Simulation summary

YbMn2Si2 (I4/mmm, no. 139) by DFT (r2SCAN) -> PDOS(EF) of ytterbium 5d orbitals per eV per atom of Yb 0.17, PDOS(EF) of ytterbium 4f orbitals per eV per atom of Yb 0.73, PDOS(EF) of manganese 3d orbitals per eV per atom of Mn 0.67, PDOS(EF) of silicon 3p orbitals per eV per atom of Si 0.17